Calculated properties

formula & system & theory & remark & relative electronic energy of the adduct intermediate (separated reactants set to zero) [kJ mol⁻¹] \\
\hline
Si–O bond cleavage by H3PO4 in the low-k organosilicate cluster model Si(CH3)(OH)2-OSiH3 in aqueous solution & 6 extra explicit H2O, [etchant] = 1 M, associative pathway & ωB97M-V/SMD//B3LYP-D4 & this method missed its lab check; a structure keeps a stray imaginary mode & -5.8 \\